First-principles data

Al3LaYZn [R3m] was studied in DFT (r2SCAN), where its shear modulus equals 45 GPa and its Young's modulus equals 113 GPa.
B8 MgTe was studied in r2SCAN+rVV10, where its shear modulus equals 25 GPa and its Young's modulus equals 66 GPa.